Simulation summary

With DFT (r2SCAN), we obtain for K3 O4 Ta1 [Pmn2₁, No. 31] a piezoelectric d coefficient for hydrostatic loading of 10.2 pC/N, a minimum principal strain per unit electric field along the polar axis of -18.3 pC/N, a maximum shear-mode piezoelectric charge coefficient of 50.3 pC/N and a max. thickness-shear k² of 27.7 %.

With r2SCAN+D4, we obtain for Ag2 Br6 Te1 [R3̄, No. 148] an electron band mass of 2.46 m_0.

Calculations on K2 O9 Ta2 W1 [P31m, No. 157] with hybrid DFT (HSE06) yield a calculated minimum direct band gap of 3.91 eV and a calculated band-gap energy (incl. SOC) of 3.26 eV.

Calculations on F6 Na1 P1 [Fm3̄m, No. 225] with DFT (r2SCAN) yield a calculated bandgap energy of 8.40 eV.

With DFT (r2SCAN), we obtain for Ga2 Li1 Ru1 [Fm3̄m, No. 225] a ΔH_f of -0.36 eV/atom.

Calculations on O7 Ta2 Te1 [C2, No. 5] with r2SCAN, of the electrons alone, at long wavelengths yield a birefringence of 0.062 and an optical index n of 2.242.

With DFT (PBEsol), we obtain for Au4 Sn5 [I4/m, No. 87] a ΔH_f of -0.04 eV/atom.

Calculations on NaDyTi2O6 [Pmc21] with DD-RSH-CAM (remark: 4f levels left out) yield a calculated bandgap energy of 5.64 eV.

With DFT (r2SCAN), we obtain for B4 C3 W4 [P6₃/mmc, No. 194] a ΔH_f of -0.20 eV/atom.

With hybrid DFT (HSE06), we obtain for Be1 Bi1 F7 Hg2 [Cc, No. 9] an average volume per atom of 17.1 Å3/atom.

With r2SCAN, of the electrons alone, we obtain for Cs2NaAlP2 [Ibam] an optical index n of 2.377 and a birefringence of 0.257.

With DFT (r2SCAN), we obtain for Cu1 Pr2 Tl1 [Fm3̄m, No. 225] a frequency of the softest optical mode at the Brillouin-zone center of 41 cm-1 and a highest zone-centre vibrational wavenumber excluding the longitudinal-optical (LO) shift of 114 cm-1.